Simulation summary

* ZrTiN2 [P-6m2]: r2SCAN+D3(BJ)-ATM bulk resistivity × MFP, basal plane 23.97 10⁻¹⁶ Ω m², c-axis resistivity scaling figure of merit (ρ0λ) 8.101 10⁻¹⁶ Ω m²
* WMoN2 [P3m1]: r2SCAN bulk resistivity × MFP, basal plane 10.83 10⁻¹⁶ Ω m², c-axis resistivity scaling figure of merit (ρ0λ) 7.101 10⁻¹⁶ Ω m²
* BaSrPdGa [R3m]: PBEsol bulk resistivity × MFP, basal plane 15.74 10⁻¹⁶ Ω m², ν_VRH 0.404, longitudinal sound velocity vl (polycrystalline) 2.297 km/s, isotropic aggregate VS 0.921 km/s, ΘD (elastic) 95.13 K
* YScCu2 [P4/mmm]: r2SCAN+D3(BJ) bulk resistivity × MFP, basal plane 10.27 10⁻¹⁶ Ω m², c-axis resistivity scaling figure of merit (ρ0λ) 14.34 10⁻¹⁶ Ω m²